Within PBE, Ca2MoWO8 in I-4, tetragonal is found to have a hole conductivity effective mass (directional harmonic mean) of 2.277 mₑ.
Within PBE, BaTaO3 in Pm-3m, cubic is found to have an average DOS within approximately ±0.2 eV of the Fermi level of 0.245 states/eV per atom, a G_H of 93.35 GPa, a VRH-averaged elastic modulus E of 238.7 GPa, an elastic stiffness c11 of 346.6 GPa, an elastic stiffness c12 of 96.42 GPa and an elastic stiffness c44 of 76.63 GPa.
zinc-blende AlP in F-43m (on the lattice of GaP) was studied in SevenNet-0 (machine-learned potential), where its G_H equals 30.99 GPa, its VRH-averaged elastic modulus E equals 82.95 GPa, its elastic stiffness c11 equals 114.0 GPa, its elastic stiffness c12 equals 71.11 GPa, its elastic stiffness c44 equals 39.65 GPa and its Hill-averaged Poisson ratio equals 0.338.
Within PET-OMat-S (machine-learned potential), wurtzite InN in P63mc (-3% biaxial strain in the (10-10) plane) is found to have a lowest Γ-point phonon frequency excluding acoustic modes (imaginary reported as negative) of 83.85 cm^-1.
Within PBEsol, ScLuAl2O6 in P21/c, monoclinic is found to have a cell volume per atom of 10.9 Å^3/atom.
Within PBE, a sheet of InCr2FeO4F4 (remark: not the ground state) is found to have a net spin moment of 0.88 μB/atom.
Within PBEsol, Ga2AlAs3 in Imm2, orthorhombic (uniaxially strained by +1.6% along [010]) is found to have an a-axis length of 4.024 Å, a cell length b of 12.26 Å, a lattice parameter c of 5.640 Å, a D_calc of 4.668 g/cm3, an average nearest-neighbor distance ⟨d_NN⟩ of 2.464 Å and a min. As–1NN distance of 2.459 Å.
Within r2SCAN, a 2D form of Pb2SSe (uniaxially strained in-plane by +2%, normal to a shortest lattice vector) (remark: doubtful) is found to have an electron affinity of 2.77 eV.
MnHfO3 in Pnma was studied in PBE+U, where its ΔH_f equals -3.17 eV atom⁻¹.
rutile SnO2 in P42/mnm (at 8 GPa) was studied in PBEsol (remark: without LO-TO splitting), where its maximum zone-center phonon frequency (no LO-TO splitting) equals 781 cm^-1. In experiments on SnO2 (rutile, P42/mnm) at ambient pressure, the highest zone-centre phonon is 776 cm⁻¹ (B2g Raman).
Ti2ZrMoC4 in C2/m, monoclinic was studied in PBE, where its cell volume per atom equals 10.9 Å^3/atom.
ZrGa3 in Pm-3m, cubic was studied in PET-OMAD-S (machine-learned potential) (remark: without LO-TO splitting), where its maximum zone-center phonon frequency (no LO-TO splitting) equals 218 cm^-1.